Cu2NiAlTe4 (space group I-42m) was studied in LDA (remark: doubtful: it includes the strain energy of another functional's geometry), where its mixing enthalpy with respect to I-42m Cu3AlTe4 and I-42m Ni3AlTe4 equals 7.411 meV per atom.